Computed values

Task: estimate the PET-MAD-S 1.6 (machine-learned potential) result for CsKBr2 in R-3m.
Answer: compression modulus 12 GPa

Q: What does DFT-r2SCAN give for SnSi4C5 in I-4?
A: The orientationally averaged effective hole mass (harmonic average) is 0.466 m₀.

Task: estimate the DFT-r2SCAN result for Al1 As1 In3 Sb3 in Cm (under uniaxial strain of -1.5% in the [100] direction).
Answer: maximum first-shell As–neighbour separation r_max 2.674 angstrom and mean lateral strain ε_lat 0.395 %

Q: What does PBEsol+D3(BJ) give for In2 Pb1 Sn1 in I4̄m2 (under uniaxial strain of -1% in the [010] direction) (remark: doubtful)?
A: The mean Fermi velocity ⟨vF⟩ is 9.662 10⁵ m/s.

Task: estimate the PBEsol on HSE06 bands + SOC result for chalcopyrite beryllium silicon nitride in I4̄2d.
Answer: basal-plane electron mobility at room temperature 1616 cm²/Vs, μn (300 K, normal to strain plane) 1616 cm²/Vs, hole mobility μh at room temperature (averaged over directions) 67.37 cm²/Vs, hole mobility perpendicular to the c axis at room temperature 66.42 cm²/Vs, hole mobility along the c axis at room temperature 69.27 cm²/Vs and mean in-plane hole mobility at room temperature (plane of strain) 67.85 cm²/Vs

Q: What does DFT (LDA) give for V4Co4Si3Ge in P-43m?
A: The mixing enthalpy with respect to F4̄3m VCoGe and F4̄3m VCoSi is 0.279 meV/atom.

Q: What does HISS give for Au1 Ni1 Rh4 in P4/mmm?
A: The volume per atom is 13.6 Å^3/atom.

Task: estimate the DFT-PBEsol result for Cr1 Ir1 Ta2 in P4/mmm.
Answer: near-Fermi-level density of states (DOS, window half-width ≈ 0.2 eV) 0.688 states/eV per atom and mean Fermi velocity ⟨vF⟩ 3.878 10⁵ m/s

Task: estimate the DFT-r2SCAN result for Ba1 I6 K2 Sr1 in R3.
Answer: low-frequency dielectric constant 5.7

Q: What does PET-OMAD-S (machine-learned potential) give for Ga2 Ru1 Zn1 in P4/mmm (remark: doubtful: it relaxed to a cell whose proportions differ from the given one's by over 8%; without LO-TO splitting)?
A: The highest optical phonon frequency at Γ is 218 cm-1.

Task: estimate the DFT-PBEsol result for Ga1 In5 P6 in P4̄m2.
Answer: lowest zone-centre optic mode frequency (negative when imaginary) 47.91 cm-1

Q: What does rVV10 give for manganese disulfide (MnS₂) in P3̄m1?
A: The E_f is -0.70 eV atom⁻¹.
In the lab, MnS2 (hauerite, Pa-3) shows a formation enthalpy of -223.8 kJ/mol, or -0.7732 eV/atom (298 K).